DFT results

the gas-phase electron-impact dissociative ionization Fe(PF3) + e⁻ → Fe⁺ + PF3 + 2e⁻ was studied in CCSD(T)//ωB97X-D3(BJ) (remark: not checked against measurements; a ground state's spin is unsure), where its thermochemical threshold at 0 K equals 7.72 eV. Within RPBE, an ordered alloy with arsenic at a site fraction x = 1/8 on the silicon sublattice of silicon (space group Fd-3m) (neutral Si7As supercell, space group P-43m) is found to have an average lattice parameter a referred to the host unit cell of 5.522 Å. Within PBEsol, S substitution for W at the (112)[1-10] symmetric tilt GB in C11b-type WSi2 (solute coverage of one atom per 0.82 nm²) (remark: not checked against measurements; the solute relaxes over 1 Å off that site) is found to have a solute binding energy at the most stable site relative to a substitutional site in bulk WSi2, negative if bound of -1.97 eV. The reaction HfCl4 → HfCl3* + Cl* at a full inhibitor layer of butylamine (bound by BuNH2 + OH* → C4H10N* + H2O; 4.2 per nm²) on a-HfO2 with an OH site density of 6.7 sites/nm² (surface cell area 1.19 nm²) was studied in rev-vdW-DF2//r2SCAN+rVV10 (remark: not checked against measurements; one patch of a glass that a learned potential made; other bonds change too), where its final-state energy with products adsorbed, relative to reactants at infinite separation equals -1.82 eV. Within PBEsol ΔSCF on r2SCAN+rVV10 geometries, a Hf atom (in Cl3Hf; bonded to 3 Cl, and to 3 O of the surface) of the adsorbed product of the step O-H* + HfCl4 → O-HfCl3* + HCl on hydroxyl-terminated alpha-Al2O3(1-102) with 4.1 terminal and 4.1 bridging OH groups per square nanometer (adsorption density 0.82 nm⁻²) (remark: not checked against measurements; the product may have lower forms; less sure for a transition metal in a compound) is found to have a Hf 4f7/2 binding energy shift relative to Hf bonded to 4 Cl in gas-phase HfCl4 of -1.83 eV. a freestanding (111)-oriented film of cubic ZrO2 (P-43m, 5 cation layers thick) (with 1 adsorbed HF per face in a 45 Å² surface unit cell) was studied in LDA on r2SCAN+rVV10 geometries (remark: not checked against measurements), where its polymorph energy of the bulk from which the slab was cut, measured from the monoclinic (P21/c) bulk equals 65.1 meV per cation. Mg_{Si} in alpha-quartz silicon dioxide (space group P3221) (net magnetization 1 μB (q = -1), 0 μB (q = -2)) was studied in HSE06, where its trap level Et − Ev (−1/−2) equals 3.02 eV and its trap depth Ec − Et (−1/−2) equals 4.80 eV. a pair of neutral Rb and Ba atoms in vacuum (lowest state identified, spin-unrestricted SCF) was studied in scalar-relativistic r2SCAN, where its net number of unpaired spins at a separation of 1.5 Å equals 3, its net number of unpaired spins at a separation of 1.6 Å equals 1, its net number of unpaired spins at a separation of 1.8 Å equals 1, its net number of unpaired spins at a separation of 2 Å equals 1 and its net number of unpaired spins at a separation of 4 Å equals 1. An O atom (neighbours Ga at 1.80 Å (which has 4 O), Zn at 2.06 Å (4 O), In at 2.17 Å (6 O)) in amorphous InGaZnO4 of low density (5.53 g/cm³) (defect-free, quenched sample 1) was studied in LAK ΔSCF on r2SCAN geometries (remark: not checked against measurements; a learned potential made the glass), where its EB(O 1s) − ⟨EB(O 1s, defect-free film)⟩ equals 0.01 eV. the Σ9 (114)[1-10] symmetric tilt grain boundary in diamond-cubic C was studied in r²SCAN (remark: a lower structure may exist), where its maximum interstitial hole radius (hole center to nearest nucleus) equals 1.92 Å. Within ωB97X-D3(BJ), the pre-reactive complex for gas-phase ligand exchange between HfF4 and AlH(CH3)2 to form HfHF3 and Al(CH3)2F (spin-zero state) is found to have a ΔS with respect to the free reactants at 298 K and 1 bar of -168.5 J/(mol K), a Hf–C distance for the extra bond between the two reactants of 2.37 Å, a MBO of the extra Hf–C bond between the two reactants of 0.58 and a Hirshfeld charge of the first reactant fragment of -0.08 e. Within r2SCAN+rVV10, the reaction P-O + HCl → P-Cl + H-O of one molecule with one P-O bond in amorphous phosphosilicate with a 1:8 phosphorus-to-silicon atom ratio (represented by Si32P4O74) (one bond selected for low product energy, r = 1.58 Å, CN(attacked P) = 4 O, CN(leaving O) = 1 P + 1 Si, angle at the leaving atom 143°) (remark: barely checked against measurements; the glass is a bond-switching model; probably about 0.2 eV too low, to judge by coupled cluster on molecules) is found to have an energy of the transition state with respect to the separated reactants (free molecule and glass) of 2.56 eV and an activation energy Ea from the lowest-energy pre-reaction state at the bond of 2.73 eV. Within a collision-limit estimate on ωB97M-V//PBE0-D3(BJ), the gas-phase reaction [Hf(SiH3)4]2 → 2 Hf(SiH3)4 (remark: not checked against measurements) is found to have an upper-bound log10 k(p→∞) at 200 °C, with k in s⁻¹ of -22.8, an upper-bound log10 k(p→∞) at 300 °C, with k in s⁻¹ of -14.4 and an upper-bound log10 k(p→∞) at 400 °C, with k in s⁻¹ of -8.6. the decomposition of adsorbed HfCl2 to adsorbed HfCl and adsorbed Cl on silicon-terminated HfSi(210) (indexed with b < c < a) was studied in r2SCAN+rVV10//rev-vdW-DF2 (remark: this method puts whole depositions too far uphill), where its energy change of the surface reaction, each species adsorbed on its own equals 1.22 eV. Within RPBE//rev-vdW-DF2, NO(ads) on Ni(111) (remark: the same calculation in rev-vdW-DF2 missed its lab check) is found to have a surface binding energy of the adsorbate, Eb (negative if bound) of -1.96 eV and a reaction energy to form it from the gases NH3, H2O and H2 of 2.13 eV. The band of the antisymmetric deformation of CH3 bonded to Si (4 modes per cell) at the reacting site after the step N-H* + SiMe3(NMe2) → N-SiMe2(NMe2)* + CH4 on β-Si3N4(0001) with 6.0 NH2/nm² and 6.0 NH/nm² (1.5 nm² surface cell) was studied in r2SCAN+rVV10 (remark: such values missed their lab check in r2SCAN+rVV10; the product may have lower forms), where its harmonic frequency ω of the band's lowest-frequency mode equals 1438 cm⁻¹ and its harmonic wavenumber of the highest mode in the band equals 1461 cm⁻¹.